Crystal; Theory; Remark; Distance to the nearest Ru atom (at its lowest site) [Å]; Height above the clean surface's outermost atom (at its lowest site) [Å]; Bader charge (at its lowest site) [e]; Magnitude of its Hirshfeld spin moment (at its lowest site) [μB]
lone Ru adatom on an Mn-doped Ru(0001) surface (1/4 of top-layer sites substituted); DFT (PBEsol); the added element's arrangement is assumed; 2.35; 1.66; -0.08; 0.29